Q: What does B3LYP-D4/C-PCM give for the intermediate in the aqueous oxidation of the Zn-Se bond of Zn(OH)(H2O)2-SeH (a cluster model of ZnSe) by H2O2 (3 further explicit waters, etchant at 1 mol/L, multistep oxidation; at this point: with the bond whole and a new group other than water on the metal)?
A: The Zn–Se distance to the leaving group is 2.400 Å.